Simulation summary

| Crystal | Case | Functional | Remark | Final-state energy relative to the isolated neutral passivated site and gas-phase HF [eV] |
|---|---|---|---|---|
| near-interface Si dangling bond with three Si back-bonds at HfO2/Si(001) | 0.6 Å into the Si from interface 1, the upper (001) face of Si against HfO2, total charge 0, reaction: Si-H + HF → Si-F + H2 | HISS | one path at one site in one model; an end point may not be fully relaxed; the path dips below its end; not checked against measurements | -0.21 |